First-principles data

r2SCAN run on 4H-barium ruthenium trioxide [P6_3/mmc, no. 194], Ir at infinite dilution (remark: it replaces Ru; with a chemical potential of -1.73 eV for the replaced atom) finished: dissolution energy from the elemental solute = -0.61 eV
r2SCAN run on CoCu2Al7 [P4/mnc, no. 128], Nb at infinite dilution (remark: it replaces Al; with a chemical potential of -0.07 eV for the replaced atom) finished: dissolution energy from the elemental solute = 0.36 eV
r2SCAN run on chromium aluminium carbide MAX phase, dilute substitutional O on the C site (remark: with a chemical potential of -0.06 eV for the replaced atom) finished: dissolution energy from the elemental solute = -2.29 eV
r2SCAN run on YPd5Al2 [I4/mmm], dilute Sn solute (remark: it replaces Y; with a chemical potential of -2.23 eV for the replaced atom) finished: dissolution energy from the elemental solute = -0.31 eV
r2SCAN run on CeRhAl [Pnma, no. 62], Sn at infinite dilution (remark: it replaces Al; with a chemical potential of -1.05 eV for the replaced atom) finished: dissolution energy from the elemental solute = -1.26 eV
r2SCAN run on AlTi3N4 [Pm-3m, no. 221], Co at infinite dilution (remark: it replaces Al; with a chemical potential of -2.23 eV for the replaced atom) finished: dissolution energy from the elemental solute = -1.95 eV
r2SCAN run on Ca4Ni3C5 [C2/m, no. 12], dilute substitutional O on the C site (remark: with a chemical potential of -0.49 eV for the replaced atom) finished: dissolution energy from the elemental solute = -2.97 eV
r2SCAN run on palladium, Co at infinite dilution (remark: it replaces Pd) finished: dissolution energy from the elemental solute = -0.16 eV, heat of solution ΔH_sol at the solubility limit = 0.03 eV, relaxation volume ΔV_rel = -2.9 Å³ per solute atom, impurity moment μ_imp = 2.4 μ_B
r²SCAN+rVV10 run on stannite-type Cu2ZnGeTe4, As at infinite dilution (remark: it replaces Te; with a chemical potential of -0.14 eV for the replaced atom) finished: dissolution energy from the elemental solute = 0.34 eV
r2SCAN run on La2Rh3Au4 [Fmmm, no. 69], Pt at infinite dilution (remark: it replaces Rh; with a chemical potential of -0.08 eV for the replaced atom) finished: dissolution energy from the elemental solute = -0.81 eV
r2SCAN run on hexagonal titanium diboride, Si at infinite dilution (remark: it replaces B; with a chemical potential of -1.55 eV for the replaced atom) finished: dissolution energy from the elemental solute = 1.61 eV
r2SCAN run on Ni3PtSi4 [P2_1/m, no. 11], P at infinite dilution (remark: it replaces Si; with a chemical potential of -0.31 eV for the replaced atom) finished: dissolution energy from the elemental solute = -0.11 eV